BaSr8CaBe4Ti2N12 (P4/nmm, #129) by DFT-r2SCAN → area-averaged γ of the equilibrium crystal shape (ECS) 0.58 J/m^2, dominant facet family's share of the equilibrium crystal shape (ECS) area 52 %, degree of flatness of the equilibrium particle shape 2.17, crystal elongation from the Wulff construction 1, Wulff shape sphericity Ψ 0.76, energy of formation for a particle 5 nanometres in size -1.054 eV per atom
Sr2Th3Hf5N10 (C2/m, #12) by DFT-PBEsol → area-averaged γ of the equilibrium crystal shape (ECS) 1.10 J/m^2, dominant facet family's share of the equilibrium crystal shape (ECS) area 59 %, degree of flatness of the equilibrium particle shape 1.36, crystal elongation from the Wulff construction 1.05, Wulff shape sphericity Ψ 0.80, energy of formation for a particle 5 nanometres in size -1.512 eV per atom
KCa6O6(O2) (P4/nmm, #129) by r2SCAN+U → area-averaged γ of the equilibrium crystal shape (ECS) 0.27 J/m^2, dominant facet family's share of the equilibrium crystal shape (ECS) area 66 %, degree of flatness of the equilibrium particle shape 3.96, crystal elongation from the Wulff construction 1, Wulff shape sphericity Ψ 0.65, energy of formation for a particle 5 nanometres in size -2.739 eV per atom
CaB3N4H (P2_1/c, #14) by DFT-r2SCAN → area-averaged γ of the equilibrium crystal shape (ECS) 0.82 J/m^2, dominant facet family's share of the equilibrium crystal shape (ECS) area 28 %, degree of flatness of the equilibrium particle shape 1.47, crystal elongation from the Wulff construction 1.36, Wulff shape sphericity Ψ 0.80, energy of formation for a particle 5 nanometres in size -1.118 eV per atom
DyAlO3 perovskite by DFT-r2SCAN → area-averaged γ of the equilibrium crystal shape (ECS) 1.75 J/m^2, dominant facet family's share of the equilibrium crystal shape (ECS) area 52 %, degree of flatness of the equilibrium particle shape 1.02, crystal elongation from the Wulff construction 1.07, Wulff shape sphericity Ψ 0.94, energy of formation for a particle 5 nanometres in size -3.529 eV per atom
Cs2Ba3Au18 (R-3m, #166) by r2SCAN+rVV10 → area-averaged γ of the equilibrium crystal shape (ECS) 0.36 J/m^2, dominant facet family's share of the equilibrium crystal shape (ECS) area 67 %, degree of flatness of the equilibrium particle shape 4.32, crystal elongation from the Wulff construction 1, Wulff shape sphericity Ψ 0.66, energy of formation for a particle 5 nanometres in size -0.290 eV per atom
CsRbInAlSe4 (P4/nbm, #125) by r2SCAN+rVV10 → area-averaged γ of the equilibrium crystal shape (ECS) 0.35 J/m^2, dominant facet family's share of the equilibrium crystal shape (ECS) area 39 %, degree of flatness of the equilibrium particle shape 1, crystal elongation from the Wulff construction 1.79, Wulff shape sphericity Ψ 0.91, energy of formation for a particle 5 nanometres in size -1.130 eV per atom
InV3O8 (P2_1/m, #11) by DFT-r2SCAN → area-averaged γ of the equilibrium crystal shape (ECS) 0.17 J/m^2, dominant facet family's share of the equilibrium crystal shape (ECS) area 62 %, degree of flatness of the equilibrium particle shape 4.13, crystal elongation from the Wulff construction 1.14, Wulff shape sphericity Ψ 0.64, energy of formation for a particle 5 nanometres in size -2.277 eV per atom